First-principles data

compound & symmetry & theory & remark & result \\
\hline
Mg3NCl2I & Pm & rVV10 & doubtful & harmonic average of the effective mass of holes over crystal directions 0.660 m_0 \\
GeIrTa & F$\bar{4}$3m & PBEsol+SOC & doubtful & harmonic average of the effective mass of holes over crystal directions 0.882 m_0 \\
GePt$_{2}$SiTi$_{2}$ & R3m & r2SCAN & - & harmonic average of the effective mass of holes over crystal directions 0.655 m_0 \\
CsKCdO2 & C2/m & r²SCAN+D3(BJ)-ATM & - & harmonic average of the effective mass of holes over crystal directions 2.567 m_0 \\
CsK$_{2}$NbO$_{4}$ & I$\bar{4}$ & PBEsol & doubtful & harmonic average of the effective mass of holes over crystal directions 3.710 m_0 \\
AsFrNa$_{2}$Te$_{4}$ & I$\bar{4}$2m & PBEsol & doubtful: the gap is so narrow that the bands may be inverted & harmonic average of the effective mass of holes over crystal directions 1.001 m_0 \\
Sr2SeF2 & I4/mmm & PBEsol & - & harmonic average of the effective mass of holes over crystal directions 0.829 m_0; G$_{Hill}$ 24.79 GPa; E$_{VRH}$ 64.66 GPa; C11 115.5 GPa; C12 20.30 GPa \\
Br$_{6}$InNa$_{2}$Sc & R3 & r2SCAN & - & harmonic average of the effective mass of holes over crystal directions 2.622 m_0 \\